Calculated properties

BEEF-vdW predicts that Ta1 W6 (space group R-3) (remark: doubtful: it includes the strain energy of another functional's geometry) has a ΔH_f of -0.04 eV/atom.
SOGGA predicts that Mg2Cd2Te3S (space group Cm) has a ΔH_f of -0.62 eV/atom.
DFT (PBEsol) predicts that Co1 Fe1 Ga1 Ti1 (space group F-43m) has a ΔH_f of -0.54 eV/atom.
SevenNet-0+D3(BJ) (machine-learned potential) predicts that Al3 Ba2 Ga1 O8 (space group P3) has a ΔH_f of -2.93 eV/atom.
r2SCAN meta-GGA gives Rh1 Zn4 Zr5 (space group P4/mmm) a ΔH_f of -0.42 eV/atom.
PET-OMat-S (machine-learned potential) gives Hf8 S2 Se1 Te1 (space group Imm2) a ΔH_f of -0.80 eV/atom.
PET-MAD-S 1.6 (machine-learned potential) gives Ta4NbW5 (space group Cmmm) a ΔH_f of -0.07 eV/atom.
GAM predicts that AlIn3NPAs2 (space group Pmm2) has a ΔH_f of 0.15 eV/atom.